First-principles data

ωB97M-V//ωB97X-D3(BJ) predicts that gaseous Hf(NEt2)2 (name: bis(diethylamido)hafnium) has a ground-state spin multiplicity (2S + 1) of 1. HSE gives the point defect Cu(Zr) in monoclinic zirconium(IV) oxide (minimum-energy configuration at every charge state) (remark: not checked against measurements) a ΔV_rel (q = -3, EF = EV) of 7.1 Å3, an Ω_rel for q = -3 with EF at the conduction-band minimum of 8.8 Å3, a biaxial strain coefficient of the formation energy ((001) plane, tensile strain positive) in charge state -3, Fermi energy at the valence-band maximum of -245 meV/% and a dE^f/dε under [100] uniaxial tension, charge state -3, EF = EV of -141 meV/%.